DFT results

According to rev-vdW-DF2, the reaction BH2OC(CF3)(CHC(CF3)(O))* → hfac* + BH2* on Cu(111) (hfac: hexafluoroacetylacetonate) has a transition-state B–O bond length for the bond being broken of 2.35 Å, a ν‡ (magnitude of the imaginary frequency, fixed slab) of 178 cm⁻¹, a net Bader charge of the adsorbate at the transition state of -0.87 e and a zero-point energy correction to the forward activation energy of -0.06 eV.